Computed values

crystal; symmetry; theory; largest lasting magnetic moment of any d shell in the paramagnetic regime [μB]; largest instantaneous d-shell magnetic moment [μB]
FePd2; Pnma; PBEsol+DMFT; 2.902; 3.022